Formula	Case	Functional	Remark	ΔE(S→T) [eV]
isolated slab with 4 metal-atom layers built from bulk ferroelectric Pca21 ZrO₂ in the (111) orientation	polar axis c, bare	r2SCAN+rVV10	not checked against measurements; rough	4.3
isolated AlN(0001) slab of 6 cation planes built from the P6_3mc wurtzite phase	2×2 cell, with 4 × (Cl⁻ added on the positive face and H⁺ added on the negative face) per 33 Å² cell	r2SCAN+rVV10	not checked against measurements; unsure, as the film's gap is nearly or fully closed in r2SCAN+rVV10; rough	1.7
(100)-cut slab of B1-GaN (Fm-3m) with 5 cationic layers and vacuum on both sides	bare	r2SCAN+rVV10	not checked against measurements; rough	2.8
(110)-cut slab of B1-ZnO (Fm-3m) with 5 cationic layers and vacuum on both sides	bare	r2SCAN+rVV10	not checked against measurements; unsure, as the film's gap is nearly or fully closed in r2SCAN+rVV10; rough	2.4
unsupported 6-cation-layer HfO₂ (100) slab cleaved from the antipolar Pbca phase	indexed on a 10.0 × 5.2 × 5.0 Å cell, with 1 × (O added as a peroxide) on each face per 26 Å² cell	r2SCAN+rVV10	not checked against measurements; rough	3.8
freestanding Hf₀.₅Zr₀.₅O₂ membrane with (001) faces and 6 cation layers, derived from the monoclinic P21/c polymorph	Hf and Zr in alternate planes, with 1 × (O added as a peroxide) on each face per 27 Å² cell	r2SCAN+rVV10	not checked against measurements; rough	3.1